When YCuP (I41md) is calculated with PBEsol, the incompressibility is 122 GPa. We ran OFR2 on aluminum-site lithium (LiAl) in A15 triniobium aluminide (Pm-3n) (6.25% Li) and found that its density of states within about 0.4 eV of the Fermi energy is 1.259 states/eV per atom. We ran r2SCAN on KRbSn2SO2 (C2/m) and found that its hole eff. mass (directional harmonic avg.) is 0.175 m0. We ran HSE06 on ordered GeMgS1.5Te0.5 (Cm) and found that its onset energy of strong light absorption (abs. coeff. 10/μm) is 2.379 eV, its reflectivity at 589 nm is 34.88 %, its optical constant n at 589 nm is 3.882, its extinction coefficient at 589 nm is 0.102, its optical constant n at 193 nm is 1.852 and its extinction coefficient at 193 nm is 2.005.